DFT results

- (100) tetragonal InIr2Zr surface [I4/mmm, tetragonal], slab thickness = 4.3 Å: HSE06 hybrid DFT (remark: doubtful: it includes the strain energy of another functional's geometry) surface energy 2.05 J/m2
- (11-20) rhombohedral CsClF6 surface [R-3, rhombohedral], slab thickness = 7.9 Å: SevenNet-l3i5 (machine-learned potential) surface energy 0.00 J/m2
- (100) orthorhombic Al5AuPtSr surface [Imm2, orthorhombic], slab thickness = 4.1 Å: r²SCAN+D3(BJ)-ATM (remark: doubtful) density of states within about 0.2 eV of the Fermi level 0.668 states/eV per atom
- Ti2HfO, thin (100)-oriented layer, ~9 Å thick, indexed on the ordered crystal's axes: HSEsol+SOC work function 4.12 eV
- (100) tetragonal Co3Mn surface [I4/mmm, tetragonal], slab thickness = 6.9 Å: r2SCAN meta-GGA net magnetic moment 2.25 μB/atom
- (110) tetragonal GaCo4Sc5 surface [P4/mmm, tetragonal], slab thickness = 4.4 Å: HSEsol (remark: doubtful: it includes the strain energy of another functional's geometry) surface energy 1.84 J/m2
- (010) orthorhombic Ru2Cr surface [Pnma, orthorhombic], slab thickness = 8.0 Å: r2SCAN meta-GGA (remark: doubtful: a missing or small moment may come from starting with too little spin, or none) density of states within about 0.2 eV of the Fermi level 0.987 states/eV per atom
- TiAg, (101) film, about 14 Å thick, with Cd for the outermost Ag: HSE06 hybrid DFT calculated band gap 0.00 eV
- LiNbO3-type MgTiO3 [R3c], Sc substituting for Ti, 1 in 8: DD-r²SCANH calculated widest gap near the Fermi level 4.911 eV, calculated gap between filled and empty levels 0.000 eV, net spin moment of the cell 1 μB, largest spin moment on one atom 0.183 μB; vs lab value: undoped MgTiO3 (R-3): band gap 3.7 eV (298 K)
- (11-20) rhombohedral Ni2PdPt surface [R-3m, rhombohedral], slab thickness = 8.0 Å: GAM calculated band gap 0.00 eV
- rhombohedral MnB2TiO6 [R-3, rhombohedral], neutral Li interstitial, periodic cell with 40 atoms: r²SCAN+rVV10 net spin moment of the cell 21 μB, largest spin moment on one atom 4.362 μB
- monoclinic GaBaP2O8 [C2/m, monoclinic], C substituting for P, sublattice concentration 1/8: r²SCAN+D4 (remark: doubtful: the average over energy may be far from the value at the Fermi level itself, and can even change the other way) density of states within about 0.4 eV of the Fermi level 0.658 states/eV per atom
- triclinic Sn2TiZrS4Se4 [P-1, triclinic]: r²SCAN+D3(BJ) density 4.736 g/cm³, mean distance to the nearest neighbour 2.558 Å, lattice constant a 7.070 Å, lattice constant b 7.141 Å, lattice constant c 7.340 Å, mean distance from Zr to its 6 nearest neighbours 2.621 Å
- (100) tetragonal AuV8 surface [I4/mmm, tetragonal], slab thickness = 17.7 Å: r²SCAN+SOC calculated band gap 0.00 eV
- cubic TaAlPb2O6 [Fm-3m, cubic], Ti substituting for Al, sublattice concentration 1/4: DFT (PBEsol) calculated widest gap near the Fermi level 2.552 eV, calculated gap between filled and empty levels 0.000 eV
- B20 AlPd, Nb substituting for Al, sublattice concentration 1/16: DFT (PBEsol) (remark: doubtful) substitution energy 1.86 eV